DFT results

When ZrTi3O8 (space group C2/m) (at 12 GPa) is calculated with DFT (LDA), the lattice constant a is 8.854 Å, the lattice constant b is 5.955 Å, the lattice constant c is 4.610 Å, the density is 4.958 g/cm³, the mean distance to the nearest neighbour is 1.923 Å and the shortest distance from O to its first shell of neighbours is 1.901 Å. When MnCoIn2 (space group Fm-3m) (at 3 GPa) is calculated with DFT (PBE) (remark: doubtful), the density of states within about 0.2 eV of the Fermi level is 0.514 states/eV per atom and the spin polarisation near the Fermi level is -29.16 %. We ran SevenNet-0 (machine-learned potential) on fluorite-type PtGa2 (space group Fm-3m) (+1.6% biaxial strain in the (001) plane) and found that its lowest optical phonon at the zone centre (negative if imaginary) is 132.7 cm⁻¹. We ran DFT (PBEsol) on rock-salt SnTe (space group Fm-3m) (-1% biaxial strain in the (001) plane) and found that its lowest optical phonon at the zone centre (negative if imaginary) is 34.49 cm⁻¹.